Co₂AuZn₃ intermetallic in No. 65
functional: DFT (r2SCAN)
dNN(Co–Zn): 2.55 angstrom
dNN(Au–Zn): 2.63 angstrom

CoMnO₄ (cobalt manganese oxide) in No. 26
functional: r2SCAN+U+rVV10
bulk modulus B: 78 GPa